{"compound": "SnSi7C2", "space_group": "Cm", "system": "neutral Si vacancy (site 4 of 7), 30-atom cell, from the pure elements", "method": "optB88-vdW", "remark": "doubtful: it includes the strain energy of another functional's geometry", "formation energy [eV]": 3.36}
{"compound": "TaTiV2Si2", "space_group": "P4mm, No. 99", "method": "DFT-HSE06", "density of states within about 0.4 eV of the Fermi level [states/eV per atom]": 0.312}